formula; space group; case; functional; result
AlB3N4; P3m1, #156; -; PBE; "length of lattice vector a 2.706 Å; cell length c 8.976 Å; ρ_calc 3.368 g/cm3; nearest-neighbor distance averaged over all atoms 1.590 Å; shortest N–X distance (X in the first shell) 1.527 Å; longest N bond length in the first coordination shell 1.653 Å"
W2NCl8; P-1; -; rev-vdW-DF2; "length of lattice vector a 6.223 Å; length of lattice vector b 6.286 Å; cell length c 6.967 Å; ρ_calc 4.136 g/cm3; nearest-neighbor distance averaged over all atoms 2.191 Å; shortest Cl–X distance (X in the first shell) 2.272 Å"
NbO6Pb2Zr; P4/mmm, #123; -1% equibiaxial strain in (001); r2SCAN; "length of lattice vector a 5.755 Å; cell length c 4.142 Å; ρ_calc 8.406 g/cm3; nearest-neighbor distance averaged over all atoms 2.191 Å; shortest O–X distance (X in the first shell) 1.989 Å; longest O bond length in the first coordination shell 2.080 Å"
Co3Pd; Imm2, #44; -; PBEsol; "length of lattice vector a 2.568 Å; length of lattice vector b 8.193 Å; cell length c 4.394 Å; ρ_calc 10.17 g/cm3; nearest-neighbor distance averaged over all atoms 2.481 Å; shortest Pd–X distance (X in the first shell) 2.510 Å"